First-principles data

ensemble Monte Carlo (on r²SCAN's valleys corrected by HSE06) run on monoclinic Al2 Ga1 P3 (Cc, no. 9) finished: electron drift velocity at 100 kV/cm and 600 K = 0.81 10⁷ cm/s